Calculated properties

Formula  Space group  Case  Theory  Average C–Si bond length over 2 bonds to the defect C [Å]  Total spin magnetic moment [μ_B]
alpha-quartz SiO2  P3221  C on O's site next to Ge on Si's site, charge -2, C1 symmetry  r²SCAN  1.769  0